{"compound": "Fe4Pd5", "space_group": "I4/mmm, No. 139", "system": "(110) face, 11.3 Å film", "method": "optB88-vdW", "magnetic moment [μB/atom]": 1.51}
{"compound": "CeNi2Ge2", "space_group": "I4/mmm, No. 139", "method": "PBEsol", "magnetic moment [μB/atom]": 0.00}
{"compound": "Co3NiCu2", "space_group": "P-6m2, No. 187", "system": "(11-20) face, 7.4 Å film", "method": "HISS", "magnetic moment [μB/atom]": 1.13}
{"compound": "Co3LiGa2", "space_group": "P4/mmm, No. 123", "method": "r2SCAN", "remark": "doubtful", "magnetic moment [μB/atom]": 0.33}
{"compound": "Heusler Ni2MnSn", "space_group": "Fm-3m", "system": "(110) surface, 4.2 Å film", "method": "PBEsol", "magnetic moment [μB/atom]": 1.11}
{"compound": "Zr2VN2", "space_group": "C2/m, No. 12", "system": "(100) face, 9.0 Å film", "method": "PBEsol", "magnetic moment [μB/atom]": 0.20}
{"compound": "MnFeAl", "space_group": "P4/nmm", "method": "r2SCAN", "magnetic moment [μB/atom]": 1.93}
{"compound": "Fe2Co3", "space_group": "R-3m", "system": "(0001) surface, 8.1 Å film", "method": "WC", "magnetic moment [μB/atom]": 2.10}
{"compound": "NpTe", "space_group": "Fm-3m, No. 225", "system": "(110) face, 8.6 Å film", "method": "r²SCAN+SOC", "magnetic moment [μB/atom]": 2.22}
{"compound": "Mn2Rh3Ge", "space_group": "Cmmm, No. 65", "system": "(010) face, 12.8 Å film", "method": "r2SCAN", "magnetic moment [μB/atom]": 1.56}
{"compound": "Rb2NaMnO4", "space_group": "P21/m", "system": "(010) surface, 8.9 Å film", "method": "HSEsol", "magnetic moment [μB/atom]": 0.25}
{"compound": "Cs4CrTe4", "space_group": "I-42m, No. 121", "system": "(110) face, 5.3 Å film", "method": "r2SCAN", "magnetic moment [μB/atom]": 0.22}